DFT results

When a neutral indium vacancy (site 4 of 6) in AsIn3N2 in No. 8 (36-atom supercell, elemental reference states) is calculated with PET-OMAD-S (machine-learned potential), the formation energy is 4.48 eV.